Calculated properties

Compound & Space group & System & Functional & Remark & Result \\
\hline
SiH3Cl adsorbed on silicon-terminated CoSi2(111) with a precoverage of 4.0 cyclopentadienyl per nm² & - & A = 1.49 nm² & optB88-vdW//rev-vdW-DF2 & the same calculation in rev-vdW-DF2 missed its lab check on clean surfaces; the layer has a lower arrangement that the search missed & energy of adsorption (negative = exothermic) -0.50 eV \\
4H-SiC & - & fluorine-gallium pair (F_C–Ga_Si), 4H polytype, charge +1, spin 1/2, on the hexagonal site of Si and the quasi-cubic site of C, about C1 symmetry, nucleus: F with 2 Si at 1.87 to 1.88 Å, part of the defect, 2.57 Å from the atom with the most spin & PBEsol on HSE06 geometries & this charge is never the stable one & N↑ − N↓ in the atom's Voronoi cell 0.113 electrons \\
C & Fd-3m & Na on C's site, charge -3, atom: C with 3 C at 1.46 Å and 1 Na at 1.89 Å, 1.9 Å from the defect & r2SCAN ΔSCF & such values missed their lab check; one k-point can split like atoms by about 0.3 eV & C 1s XPS chemical shift relative to the defect-free host -6.03 eV; initial-state C 1s binding-energy shift with respect to the pristine crystal -5.98 eV; final-state relaxation contribution to the C 1s BE shift from the perfect-lattice value -0.05 eV \\
(100) surface of molybdenum, initially bare, with 10.1 nitrogen atoms added per square nanometer & - & recoil ejection of N from the surface, PKA: outermost N with 5 N–Mo bonds to the surface, E_PKA = 7.976 eV, direction: outward normal, cell: 0.79 nm², temperature: 0 K, one trajectory & r2SCAN molecular dynamics & - & ΔE_pot at 93.42 fs 7.10 eV \\
breaking of the Zr-O bond by aqueous F⁻ in zirconium silicate modeled as the cluster Zr(OH)3-OSi(OH)3 & - & 3 added explicit waters, c(etchant) = 1 mol/L, via initial addition of the new group to the metal & r2SCAN-D4/SMD//B3LYP-D4 & this method missed its lab check; includes the metal's uptake of water; the metal may hold too few waters; forms with a further bridge, which can be much lower, were left out & ΔG(TS1) vs. separated reactants (Zr-F forms, Zr-O breaks, 25 °C) -15.1 kJ mol⁻¹ \\
amorphous-phase TiO2 & - & reaction Ti-O + HCl → Ti-Cl + H-O of one molecule with one Ti-O bond, product state at one 1.92 Å bond chosen for a low-energy transition state, attacked Ti bonded to 5 O, leaving O bonded to 3 Ti at 101° and 131° to that bond & r2SCAN+rVV10 & a learned potential made the glass; other bonds change too; the attacked bond doesn't fully break & Bader atomic charge Q of the attacked titanium centre 2.25 e; net atomic charge of the leaving O from Bader analysis -1.32 e; net Bader charge on the reacting molecule's Cl -0.65 e; Bader charge on the transferred H atom 0.64 e \\
beta-Ga2O3 & C2/m, No. 12 & calcium-silicon pair (Ca_Ga–Si_Ga), charge +1, spin 1/2, on the Ga site with 4 O at a mean 1.84 Å and the Ga site with 6 O at a mean 2.00 Å, about C1 symmetry, nucleus: Si with 4 O at 1.62 to 1.66 Å, part of the defect, 4.82 Å from the atom with the most spin & HSE & the isotropic part lacks core polarization & ²⁹Si HFC Axx (principal value of smallest magnitude) -0.17 MHz; intermediate-magnitude principal value of the ²⁹Si hyperfine tensor 0.21 MHz; ²⁹Si principal hyperfine coupling constant of largest magnitude 0.22 MHz \\
2H-WS2:Ru (P63/mmc, [Ru] = 7.7×10²⁰ cm⁻³, 4.17% of W sites) & - & bulk layered host, neutral dopants in periodic supercell geometry, lattice held at undoped r2SCAN+rVV10 values, site sym. mm2, w/o SOC & r2SCAN on r2SCAN+rVV10 geometries & not checked against measurements; another form is close in energy, and other methods may prefer it & fourth-lowest split CBM level, shift on doping 0.038 eV; spectral weight of the fourth-lowest split conduction-band-edge level 18 %; shift on doping of the fifth-lowest level into which the conduction band edge splits 0.283 eV; spectral weight of the fifth-lowest level into which the conduction band edge splits 11 % \\